DFT-HSE06 run on CuHfPd [P4/nmm] finished: lowest zone-centre optic mode frequency (negative when imaginary) = 75.37 1/cm